Computed values

ScCu2AgGa2 intermetallic [No. 164] by r2SCAN meta-GGA => ε2 at 0.5 eV excluding the intraband (Drude) term 100, ε2 at 0.75 eV excluding the intraband (Drude) term 69, ε2 at 1 eV excluding the intraband (Drude) term 32, ε2 at 1.25 eV excluding the intraband (Drude) term 27, ε2 at 1.5 eV excluding the intraband (Drude) term 19, ε2 at 2 eV excluding the intraband (Drude) term 10
MgCuAgZn intermetallic [No. 216] by r2SCAN meta-GGA => ε2 at 0.5 eV excluding the intraband (Drude) term 47, ε2 at 0.75 eV excluding the intraband (Drude) term 9.5, ε2 at 1 eV excluding the intraband (Drude) term 3.5, ε2 at 1.25 eV excluding the intraband (Drude) term 1.7, ε2 at 1.5 eV excluding the intraband (Drude) term 0.96, ε2 at 2 eV excluding the intraband (Drude) term 2.4
TiWCr [I4mm] by r2SCAN meta-GGA => ε2 at 0.5 eV excluding the intraband (Drude) term 41, ε2 at 0.75 eV excluding the intraband (Drude) term 33, ε2 at 1 eV excluding the intraband (Drude) term 26, ε2 at 1.25 eV excluding the intraband (Drude) term 25, ε2 at 1.5 eV excluding the intraband (Drude) term 35, ε2 at 2 eV excluding the intraband (Drude) term 31
Ca5ZnIn4 intermetallic [No. 123] by r2SCAN meta-GGA => ε2 at 3 eV excluding the intraband (Drude) term 7.5, ε2 at 5 eV excluding the intraband (Drude) term 4.6
CaIn5 intermetallic [No. 71] by r2SCAN meta-GGA => ε2 at 3 eV excluding the intraband (Drude) term 5.8, ε2 at 5 eV excluding the intraband (Drude) term 2.8
SrIr3Zn2 [P6/mmm] by r2SCAN meta-GGA => ε2 at 0.5 eV excluding the intraband (Drude) term 37, ε2 at 0.75 eV excluding the intraband (Drude) term 45, ε2 at 1 eV excluding the intraband (Drude) term 59, ε2 at 1.25 eV excluding the intraband (Drude) term 58, ε2 at 1.5 eV excluding the intraband (Drude) term 34, ε2 at 2 eV excluding the intraband (Drude) term 26
Ta3Mo2Mn [Cmmm] by r2SCAN meta-GGA => ε2 at 0.5 eV excluding the intraband (Drude) term 49, ε2 at 0.75 eV excluding the intraband (Drude) term 38, ε2 at 1 eV excluding the intraband (Drude) term 34, ε2 at 1.25 eV excluding the intraband (Drude) term 26, ε2 at 1.5 eV excluding the intraband (Drude) term 23, ε2 at 2 eV excluding the intraband (Drude) term 22
Hf2Rh3Zn intermetallic [No. 164] by r2SCAN meta-GGA => ε2 at 0.5 eV excluding the intraband (Drude) term 52, ε2 at 0.75 eV excluding the intraband (Drude) term 31, ε2 at 1 eV excluding the intraband (Drude) term 26, ε2 at 1.25 eV excluding the intraband (Drude) term 20, ε2 at 1.5 eV excluding the intraband (Drude) term 18, ε2 at 2 eV excluding the intraband (Drude) term 12
Mg5Rh6Ge [Immm] by r2SCAN meta-GGA => ε2 at 0.5 eV excluding the intraband (Drude) term 61, ε2 at 0.75 eV excluding the intraband (Drude) term 34, ε2 at 1 eV excluding the intraband (Drude) term 20, ε2 at 1.25 eV excluding the intraband (Drude) term 13, ε2 at 1.5 eV excluding the intraband (Drude) term 13, ε2 at 2 eV excluding the intraband (Drude) term 15
Y3Pt2Ga7 [Cmmm] by r2SCAN meta-GGA => ε2 at 3 eV excluding the intraband (Drude) term 9.7, ε2 at 5 eV excluding the intraband (Drude) term 9.7
Sr2PdPt3Ge4 (strontium palladium platinum germanide) [No. 115] by r2SCAN meta-GGA => ε2 at 3 eV excluding the intraband (Drude) term 5.9, ε2 at 5 eV excluding the intraband (Drude) term 6.1
Zr3Rh2Cu intermetallic [No. 123] by r2SCAN meta-GGA => ε2 at 3 eV excluding the intraband (Drude) term 8.2, ε2 at 5 eV excluding the intraband (Drude) term 12